First-principles data

r2SCAN+rVV10 run on Sn-substituted Ruddlesden-Popper Sr5Ti4O13 (1 Sn on Ti sites per 2 f.u.), stress-free cell, C2, ideal RP setting with a ≤ b (remark: not checked against measurements) finished: lattice constant a = 3.903 Å, lattice constant b = 3.903 Å, lattice constant c = 36.127 Å, volume per formula unit = 275.17 Å³, mean bond angle at the anions that join octahedra = 174.4 degrees
hybrid DFT (HSE06) run on interstitial O near the interface of Al2O3 on cation-terminated In0.5Ga0.5As(001), 6.0 Å into the In0.5Ga0.5As from interface 2, the lower cation-terminated (001) face of In0.5Ga0.5As against Al2O3, bonded to 1 As + 1 Ga + 1 In at charge +2, bonded to 2 Ga + 2 In at charge -2 (remark: one site in one model; its depth differs with its charge; this method missed its lab check; includes rebonding) finished: mass-weighted displacement ΔQ between the charge states (+2/0) = 26.3 amu^½ Å
ωB97X-D3(BJ) run on reactant complex of the gas-phase abstraction Al(CH3CH(CH3)O)(CH3)2 + O → Al(CH3C(CH3)O)(CH3)2 + OH, S = 1 finished: C-H distance (bond that the reaction breaks) = 1.11 Å, C-H Mayer bond order (bond that the reaction breaks) = 0.93, O-H distance (bond that the reaction forms) = 4.52 Å, O-H Mayer bond order (bond that the reaction forms) = 0.00
r2SCAN ΔSCF on r2SCAN+rVV10 geometries run on AlN(10-10) (clean surface), C atom (in C6H18N3Ti; bonded to 3 H and N; C-N 1.46 Å) of the adsorbed product of the step Ti(NMe2)4 → Ti(NMe2)3* + NMe2*, surface coverage 1.08 nm⁻² (remark: its lab check passed, but had no case like this; the product may have lower forms) finished: core-level C 1s binding energy (from the vacuum level of the adsorbate-free surface, calibrated to one measured line) = 290.27 eV